1. polar orthorhombic (Pca21) HfO2 with Sr on 6.25% of the cation sites and compensating vacancies on 3.12% of the O sites, with the dopants filling adjacent cation planes in turn, normal to the polar phase's b axis, stress-free, Hf30Sr2O62 cell, single domain, axis 1 the long one and 3 along the polarization as counted from fluorite: r²SCAN (remark: not checked against measurements) piezoelectric constant d33 -1.4 pm/V, piezoelectric constant d31 -6.5 pm/V, piezoelectric constant d32 -1.9 pm/V, piezoelectric constant d15 -9.8 pm/V, piezoelectric constant d24 3.8 pm/V, piezoelectric constant d33,f of a clamped film (along c) -3.50 pm/V
2. wurtzite AlN with Mg on 8.33% of the cation sites and Si on 8.33% of the cation sites, stress-free, one quasi-random Al40Mg4Si4N48 cell, single domain: HSE06 (remark: the same calculation in r2SCAN+rVV10 missed its lab check) piezoelectric constant d33 5.5 pm/V, piezoelectric constant d31 -2.3 pm/V, piezoelectric constant d15 -2.7 pm/V, piezoelectric constant d33,f of a clamped film (along c) 4.18 pm/V
3. Gd- and Nb-codoped o-Hf0.5Zr0.5O2 (Pca2₁), Gd at 12.5% and Nb at 12.5% of the cation sublattice, fully relaxed, one Hf12Zr12Gd4Nb4O64 special quasirandom structure (SQS), single-domain, x_1 along the long axis and x_3 along P, with P referenced to fluorite: LDA (remark: not checked against measurements; uncertain, as one strain is very soft) piezoelectric constant d33 -4.1 pm/V, piezoelectric constant d31 -2.0 pm/V, piezoelectric constant d32 -2.4 pm/V, piezoelectric constant d15 -2.4 pm/V, piezoelectric constant d24 10.4 pm/V
4. wz-Al0.75Sc0.25N with a cation-site Lu concentration of 8.33%, zero external stress, random alloy modelled by one Al32Sc12Lu4N48 SQS, no domain walls: r²SCAN (remark: the same calculation in r2SCAN+rVV10 missed its lab check) piezoelectric constant d33 18.1 pm/V, piezoelectric constant d31 -6.8 pm/V, piezoelectric constant d15 -2.5 pm/V, piezoelectric constant d33,f of a clamped film (along c) 10.37 pm/V
5. wurtzite AlN with B on 4.17% of the cation sites and La on 4.17% of the cation sites, stress-free, one quasi-random Al44B2La2N48 cell, single domain: PBEsol (remark: the same calculation in r2SCAN+rVV10 missed its lab check) piezoelectric constant d33 6.7 pm/V, piezoelectric constant d31 -2.8 pm/V, piezoelectric constant d15 -4.5 pm/V, piezoelectric constant d33,f of a clamped film (along c) 4.85 pm/V
6. wurtzite AlN with Ca on 12.5% of the cation sites and compensating vacancies on 4.17% of the N sites, zero external stress, random alloy modelled by one Al42Ca6N46 SQS, no domain walls: r²SCAN (remark: the same calculation in r2SCAN+rVV10 missed its lab check) piezoelectric constant d33 8.5 pm/V, piezoelectric constant d31 -3.5 pm/V, piezoelectric constant d15 -4.1 pm/V, piezoelectric constant d33,f of a clamped film (along c) 5.94 pm/V
7. Gd–Sc co-doped polar o-phase Hf0.5Zr0.5O2 (Pca2_1) with Gd on 6.25% and Sc on 6.25% of cation sites, compensated by vacancies on 3.12% of O sites, fully relaxed, one Hf14Zr14Gd2Sc2O62 special quasirandom structure (SQS), single-domain, x_1 along the long axis and x_3 along P, with P referenced to fluorite: r²SCAN (remark: not checked against measurements; the polar phase is strongly distorted; functionals disagree widely) piezoelectric constant d33 0.2 pm/V, piezoelectric constant d33,f of a clamped film (along c) 0.11 pm/V
8. Ga- and Ta-codoped o-Hf0.5Zr0.5O2 (Pca2₁), Ga at 3.12% and Ta at 3.12% of the cation sublattice, fully relaxed, one Hf15Zr15GaTaO64 special quasirandom structure (SQS), single-domain, x_1 along the long axis and x_3 along P, with P referenced to fluorite: HSE06 (remark: not checked against measurements) piezoelectric constant d33 -1.7 pm/V, piezoelectric constant d31 -6.0 pm/V, piezoelectric constant d32 -1.8 pm/V, piezoelectric constant d15 -5.0 pm/V, piezoelectric constant d24 7.0 pm/V, piezoelectric constant d33,f of a clamped film (along c) -3.67 pm/V
9. hexagonal wurtzite Al0.67Sc0.33N with a cation-site Ti fraction of 2.08% and an anion-site C fraction of 2.08%, zero external stress, random alloy modelled by one Al31Sc16TiCN47 SQS, no domain walls: HSE06 (remark: the same calculation in r2SCAN+rVV10 missed its lab check) piezoelectric constant d33 24.9 pm/V, piezoelectric constant d31 -8.8 pm/V, piezoelectric constant d15 -2.0 pm/V, piezoelectric constant d33,f of a clamped film (along c) 13.09 pm/V
10. Gd–Sc co-doped polar o-phase HfO2 (Pca2_1) with Gd on 3.12% and Sc on 3.12% of cation sites, compensated by vacancies on 1.56% of O sites, fully relaxed, one Hf30GdScO63 special quasirandom structure (SQS), single-domain, x_1 along the long axis and x_3 along P, with P referenced to fluorite: r2SCAN+rVV10 (remark: not checked against measurements) piezoelectric constant d33 -2.0 pm/V, piezoelectric constant d31 -2.2 pm/V, piezoelectric constant d32 -1.7 pm/V, piezoelectric constant d15 -2.2 pm/V, piezoelectric constant d24 7.0 pm/V, piezoelectric constant d33,f of a clamped film (along c) -3.27 pm/V
11. Sr- and Mo-codoped o-ZrO2 (Pca2₁), Sr at 3.12% and Mo at 3.12% of the cation sublattice, fully relaxed, one Zr30SrMoO64 special quasirandom structure (SQS), single-domain, x_1 along the long axis and x_3 along P, with P referenced to fluorite: r²SCAN (remark: not checked against measurements) piezoelectric constant d33 -3.4 pm/V, piezoelectric constant d31 -14.0 pm/V, piezoelectric constant d32 -3.3 pm/V, piezoelectric constant d15 -7.7 pm/V, piezoelectric constant d24 9.3 pm/V, piezoelectric constant d33,f of a clamped film (along c) -6.82 pm/V
12. Hf0.5Zr0.5O2:(La,F) in the polar Pca2₁ phase, 6.25% cation-site La and 3.12% anion-site F, fully relaxed, one Hf15Zr15La2O62F2 special quasirandom structure (SQS), single-domain, x_1 along the long axis and x_3 along P, with P referenced to fluorite: r2SCAN+rVV10 (remark: not checked against measurements) piezoelectric constant d33 -2.7 pm/V, piezoelectric constant d31 -3.2 pm/V, piezoelectric constant d32 -1.7 pm/V, piezoelectric constant d15 -3.1 pm/V, piezoelectric constant d24 8.5 pm/V, piezoelectric constant d33,f of a clamped film (along c) -4.28 pm/V
13. wurtzite GaN co-doped with Li (8.33% of cation sites) and Hf (16.7% of cation sites), zero external stress, random alloy modelled by one Ga36Hf8Li4N48 SQS, no domain walls: r2SCAN+rVV10 (remark: this method missed its lab check) piezoelectric constant d33 9.0 pm/V, piezoelectric constant d31 -3.3 pm/V, piezoelectric constant d15 -3.7 pm/V, piezoelectric constant d33,f of a clamped film (along c) 6.20 pm/V
14. Ca-doped polar orthorhombic Hf0.25Zr0.75O2 (Pca2₁) with Ca on 3.12% of cation sites and charge-compensating vacancies on 1.56% of O sites, fully relaxed, one Zr24Hf7CaO63 special quasirandom structure (SQS), single-domain, x_1 along the long axis and x_3 along P, with P referenced to fluorite: r2SCAN+rVV10 (remark: not checked against measurements) piezoelectric constant d33 -2.3 pm/V, piezoelectric constant d31 -1.6 pm/V, piezoelectric constant d32 -3.3 pm/V, piezoelectric constant d15 -2.4 pm/V, piezoelectric constant d24 7.8 pm/V, piezoelectric constant d33,f of a clamped film (along c) -3.88 pm/V
15. Al–Ge co-doped polar o-phase HfO2 (Pca2_1) with Al on 12.5% and Ge on 6.25% of cation sites, compensated by vacancies on 3.12% of O sites, fully relaxed, one Hf26Al4Ge2O62 special quasirandom structure (SQS), single-domain, x_1 along the long axis and x_3 along P, with P referenced to fluorite: r2SCAN+rVV10 (remark: not checked against measurements; the polar phase is strongly distorted; uncertain, as one strain is very soft) piezoelectric constant d33 -6.0 pm/V, piezoelectric constant d31 -6.8 pm/V, piezoelectric constant d32 -1.9 pm/V, piezoelectric constant d15 -79.0 pm/V, piezoelectric constant d24 -5.0 pm/V
16. wurtzite ZnO:Ga with 4.17% cation-site substitution and 2.08% of cation sites vacant for charge compensation, zero external stress, random alloy modelled by one Zn45Ga2O48 SQS, no domain walls: PBEsol (remark: the same calculation in r2SCAN+rVV10 missed its lab check) piezoelectric constant d33 12.5 pm/V, piezoelectric constant d31 -6.5 pm/V, piezoelectric constant d15 -13.4 pm/V, piezoelectric constant d33,f of a clamped film (along c) 5.98 pm/V